DFT results

## Sn1 V1(001) surface [I4/mmm, No. 139], thickness t = 22.3 Å
r²SCAN results
surface energy: 0.64 J/m2

## K2Na2ThO4 [C2/m], Rb substituting for K, 1 in 6
PBEsol results
substitution energy: 0.15 eV